| Formula | System | Theory | Remark | C-Ge distance at the transition state (a bond that the reaction forms) [Å] | Ga-Ge distance at the transition state (a bond that the reaction forms) [Å] | Ga-C distance at the transition state (a bond that the reaction breaks) [Å] | Lower bound on the transition state's imaginary frequency [cm-1] |
|---|---|---|---|---|---|---|---|
| otherwise bare Ge(001)-(2×1) | reaction Ga(CH3)2* → GaCH3* + CH3* (decomposition of an adsorbed fragment; the group's CH3 moves to a surface Ge atom that is three or more bonds from its site, and its Ga atom bonds to a surface Ge atom that is bonded to its site) at neighbouring atoms of two dimers in one row (Ge-Ga(CH3)2 and Ge-CH3), 2.56 nm² cell | r2SCAN+rVV10 | the surface rearranged as it relaxed | 2.40 | 2.41 | 2.19 | 399 |